DFT results

With ωB97M-V//ωB97X-D3(BJ), we obtain for the gas-phase dissociation TiCl3(OPh)⁻ → TiCl3 + OPh⁻ (remark: not checked against measurements) a dissociation energy (T = 0 K) of 3.58 eV.
With r2SCAN on r2SCAN+rVV10 geometries, we obtain for the reaction B-N + H2O → B-OH + H-N of one molecule with one B-N bond in non-crystalline SiBCN with 8 atom % H (represented by Si₂₈B₂₄N₅₄C₈H₁₀) (mean over 3 typical bonds) (remark: barely checked against measurements; the glass is a bond-switching model; this glass's gap and easiest reactions may be those of defects; probably about 0.2 eV too low, to judge by coupled cluster on molecules; many such bonds gave no path; at some sites the attacked bond doesn't fully break) a barrier height ΔE‡ relative to the infinitely separated molecule and glass of 1.14 eV and a reaction barrier measured from the molecule's most stable state beside the bond of 1.59 eV.
With r²SCAN, we obtain for an O atom (bonded to 1 In and 2 Zn; 3.68 Å from the defect) at an O vacancy (charge 0; the missing O was bonded to 1 Ga and 2 Zn; nearest metals Ga at 1.5 Å, Zn at 1.6 Å, Zn at 2.0 Å, Zn at 3.5 Å and Zn at 3.6 Å) in amorphous 1:1:2 indium-gallium-zinc oxide (remark: such values missed their lab check; a learned potential made the glass) a ¹⁷O quadrupole coupling constant (C_Q) of 2.55 MHz and an EFG tensor asymmetry of 0.62.
With r2SCAN on HSE06 geometries, we obtain for B on Ga's site next to a vacancy of Ga in wurtzite GaN (P63mc) (charge -1, spin 1, about C1 symmetry, nucleus: Ga with 4 N at 1.93 to 2.00 Å, 2.0 Å from the atom with the most spin) (remark: the isotropic part lacks core polarization; in a test radical the isotropic part was over 25% off the all-electron value) an isotropic hf interaction constant a of ⁶⁹Ga of -49.5 MHz and a Ga-69 dipolar hyperfine constant A_dip (A∥ = A_iso + 2A_dip) of 1.49 MHz.
Calculations on wurtzite Al0.75Sc0.25N with Zn on 2.08% of the cation sites and Zr on 2.08% of the cation sites (stress-free, one quasi-random Al34Sc12ZrZnN48 cell) with r²SCAN (remark: the same calculation in r2SCAN+rVV10 missed its lab check) yield a kt^2 of 14.5 %.
With DD-PBE0, we obtain for fluorine substituting for oxygen in amorphous gallium zinc oxide with Ga:Zn = 5:1 (at an O site originally bonded to Ga at 1.85 Å, Ga at 1.85 Å, Ga at 1.89 Å, Fermi level at the conduction band minimum, against ½F2 and ½O2) (remark: a learned potential made the glass; not checked against measurements; one site in one model; the ion has left its site, so it's more like an interstitial near a neutral vacancy) a charged-state formation energy (q = -1) of -0.24 eV.
With GGA-PBEsol, we obtain for the band of the Ge-O stretch of OH bonded to Ge (one mode per cell) at the reacting site after the step H2O(g) → OH* + H* (at the two atoms of one dimer (bare Ge and bare Ge)) on Si(001)-2×1 with all other surface sites capped by H (2.4 nm² cell) (remark: not checked against measurements; the product may have lower forms) an out-of-plane IR intensity per cell of 25 km/mol.
Calculations on H substituting for O at the 180° domain wall on (010) in ferroelectric orthorhombic (Pca2_1) Hf₀.₅Zr₀.₅O₂ (with the tetragonal pattern reversed and the polar layers in register, which is locally Pbca, cations ordered in planes that alternate along c, charge +1, defect at (0.25, 0.25, 0.25) of the non-polar parent's cell, 4-fold O site, one defect per 53 Å² of wall, wall moving with oxygen crossing the cation plane) with LDA on r2SCAN+rVV10 geometries (remark: not checked against measurements) yield a domain-wall propagation barrier in the absence of the defect, at equal wall area of 0.766 eV.
Calculations on the reaction MoF6 → MoF5* + F* (dissociative adsorption) on bare W(110) (1.13 nm² cell) with rev-vdW-DF2//r2SCAN+rVV10 (remark: not checked against measurements; other bonds change too) yield an energy change on going from the separated reactants to the product of -5.08 eV.
With a mean-field microkinetic model on RPBE//rev-vdW-DF2 (worse than guessing on published processes), we obtain for thermal ALD of NiAl on Al/Ni-terminated NiAl(110) from Ni(CO)4, then Al(N(CH3)2)3, then H2 (doses: 10 Pa for 2 s then 100 Pa for 10 s then 100 Pa for 10 s, with 5 s purges) (remark: this model missed its lab check; growth from the precursor alone may be false; the model has no sink for the precursor's carbon, so any that stays limits growth; no growth of NiAl, with solid C favoured; that may be false, as this functional puts deposition too far uphill) a net growth per cycle (GPC) of Al at 300 °C of 0.00 atoms/nm² and a net growth per cycle (GPC) of Ni at 300 °C of 0.00 atoms/nm².
Calculations on one CO2 molecule in ordinary-density a-SiO₂ constructed with a bond-switching algorithm (at one cell's bottleneck, in a ring of 8 Si and 8 O atoms, centred 2.11 Å from the nearest atom of the undisturbed glass, closest contact C to O 2.44 Å) with rev-vdW-DF2 on r2SCAN+rVV10 geometries (remark: not checked against measurements; the glass is a bond-switching model) yield a bottleneck energy of the easiest permeation path through the glass, relative to the permeant in vacuum of 0.90 eV and a diffusion barrier (highest point on the lowest-barrier path through the glass, relative to the lowest-energy site) of 1.27 eV.
With optB88-vdW//rev-vdW-DF2, we obtain for the formation of SiI₃* and iPr-amd* from SiI₃N(C(CH₃)(NCH(CH₃)₂))(CH(CH₃)₂)* on the CoSi(100) surface terminated by Co and Si atoms (iPr-amd: N,N'-diisopropylacetamidinate) (remark: the same calculation in rev-vdW-DF2 missed its lab check; an adsorbate has partly split; a lower, chelated state may have been missed; only an estimate, as no saddle converged) a forward activation barrier from the adsorbed reactant of 1.90 eV.
Calculations on δ-gallium (r2SCAN structure) with LAK + Boltzmann transport with a constant mean free path (remark: not checked against measurements) yield a Δρ⊥/ρ0 (orbital, averaged over three axes, Bλ = 100 T·nm) of 9.2 %, a Δρ⊥/ρ0 (orbital, averaged over three axes, Bλ = 1000 T·nm) of 120 %, a three-axis-averaged longitudinal orbital magnetoresistance at Bλ = 100 T·nm of 5.3 % and a three-axis-averaged longitudinal orbital magnetoresistance at Bλ = 1000 T·nm of 54 %.
With GGA-PBEsol, we obtain for C migration by the interstitial mechanism in MgO (Fm-3m) (path: the lowest for long-range travel, charge 0) (remark: not checked against measurements) an E_mig of 2.71 eV and a migration volume (positive if pressure raises the barrier) of 0.9 Å^3.
Calculations on a surface Hf atom (bonded to 6 O, and to N of the adsorbate; 1.7 Å below the adsorbate-free surface's top heavy atom) beside the adsorbed product of the step O-Hf(NEtMe)3* + H2O → O-Hf(NEtMe)2(OH)* + HNEtMe (earlier: Hf(NEtMe)4 binds at O-H and loses NEtMe as HNEtMe) on hydroxylated monoclinic HfO2(-111), with 2.3 terminal OH and 2.3 bridging OH per nm² (coverage 0.76 per nm²) with r2SCAN on r2SCAN+rVV10 geometries (remark: the product may have lower forms) yield a ground-state partial charge on Hf from Bader analysis of 2.65 e and a final-state partial charge on Hf from Bader analysis, including the charge of the core hole of 2.77 e.
With HSE, we obtain for a native nitrogen interstitial in beta-silicon nitride (charge -2, spin 1/2, about C1 symmetry, nucleus: N with 3 Si at 1.69 to 1.74 Å, 4.23 Å from the atom with the most spin) (remark: this charge is never the stable one) a smallest-magnitude principal value of the ¹⁴N hyperfine tensor of 1.80 MHz, an intermediate-magnitude principal value of the ¹⁴N hyperfine tensor of 1.92 MHz, an A(¹⁴N) principal value (largest in magnitude) of 4.99 MHz and a core polarisation term of the ¹⁴N isotropic HFCC of -0.92 MHz.
Calculations on Sn at the Σ3 (110) twist grain boundary in bcc Mo (substituting for Mo, 4.75 solute atoms per nm²) with LAK + Landauer transport (remark: the same calculation in r2SCAN missed its lab check on pure metals' clean boundaries; may not be converged) yield an impurity-induced excess boundary resistance (resistance × area) of 0.73 fΩ m², a Sharvin-corrected specific resistance of 1.52 fΩ m², a mean electron reflection probability of 62.8 % and a G/A (Landauer) of 0.4129 ×10¹⁵ S/m².
Calculations on the reaction Si-F + H2O → Si-OH + HF of one molecule with one Si-F bond in FSG dielectric (SiOF) with [F] = 7 at.% (Si₃₆F₈O₆₈) (at one 1.59 Å bond picked for a low transition state, with the attacked Si bonded to 1 F and 3 O, and the leaving F to 1 Si) with r2SCAN on r2SCAN+rVV10 geometries (remark: barely checked against measurements; the glass is a bond-switching model; probably about 0.2 eV too low, to judge by coupled cluster on molecules) yield a barrier height ΔE‡ relative to the infinitely separated molecule and glass of 0.86 eV and a reaction barrier measured from the molecule's most stable state beside the bond of 1.12 eV.
With rev-vdW-DF2, we obtain for an ordered monolayer of the carboxylic acid C13H10O2 (R-COOH → RCOO* + ½ H2, R = biphenyl-4-yl) on clean Ru(0001) (3.97 molecules per nm², 2 per cell) (remark: this kind of calculation missed its lab check; such changes were mostly too negative) a WF shift vs. uncoated substrate of -1.82 eV.
With r2SCAN+rVV10 with HSE06 band edges, we obtain for Al on Mo's site in 2H-MoSe2 (P63/mmc) (remark: a charge may not be stable; this method missed its lab check) a (3−/2−) thermodynamic transition level above the valence band edge of 1.33 eV and a (3−/2−) thermodynamic transition level below the conduction band edge of 0.06 eV.
With RPBE//rev-vdW-DF2, we obtain for loss of hydrogen to the surface, cyclo[CH(CH₂CH₃)CH₂CH₂CH₂CH₂]* → cyclo[C(CH₂CH₃)CH₂CH₂CH₂CH₂]* + H*, on Ni-terminated δ-Ni₂Si(100) (axes b < a < c) a transition-state energy referenced to the vapour-phase reactant of 1.43 eV.
With r²SCAN, we obtain for cobalt substituting for nitrogen in tetragonal dimolybdenum nitride (I4₁/amd, #141) (remark: not checked against measurements; the host's order may not be its lowest; the perfect host can distort, which makes this less sure) a heat of solution of cobalt (references: bulk Co, N₂) of 4.14 eV.
Calculations on MoO₂Cl₂(a) + H(a) → MoO₂Cl(a) + HCl(a) on tetragonal MoSi₂(112) (Si-terminated) with optB88-vdW//rev-vdW-DF2 (remark: this method puts whole depositions too far uphill; the surface itself rearranges) yield a ΔE of reaction with adsorbates at infinite separation of 0.80 eV.
With r2SCAN on r2SCAN+rVV10 geometries, we obtain for a surface Ta atom (bonded to 5 N, and to O of the adsorbate; 0.5 Å below the adsorbate-free surface's top heavy atom; one of 2 alike) beside reacted H2O2 (split into 2 × OH (on Ta)) on structurally distorted (100)-oriented cubic TaN with a bare surface (coverage 0.65 per nm²) (remark: the thin slab distorts; the surface is metastable, as it has a lower form; other products may be lower) a ground-state partial charge on Ta from Bader analysis of 2.10 e and a final-state partial charge on Ta from Bader analysis, including the charge of the core hole of 1.62 e.